Compound; Space group; System; Functional; Result
A15 V3Co; -; -3% uniaxial strain along [001], other dimensions held; r2SCAN; "mean distance to the nearest neighbour 2.341 Å; shortest distance from V to its first shell of neighbours 2.238 Å; longest distance from V to its first shell of neighbours 2.813 Å"
tetragonal RuPdSi; P4/nmm; on the lattice of CoPdSi; r2SCAN; "mean distance to the nearest neighbour 2.266 Å; mean distance from the Ru site to its 8 nearest neighbours 2.425 Å"
tetragonal Ba2IrO4; I4/mmm; +2% biaxial strain in the (001) plane, other dimensions held; r2SCAN; "mean distance to the nearest neighbour 2.235 Å; shortest distance from Ba to its first shell of neighbours 2.700 Å; longest distance from Ba to its first shell of neighbours 2.895 Å"
hexagonal Pt2In; P63/mmc; on the lattice of Ni2In; r2SCAN; "mean distance to the nearest neighbour 2.505 Å; mean distance from the Pt site to its first shell of neighbours 2.713 Å"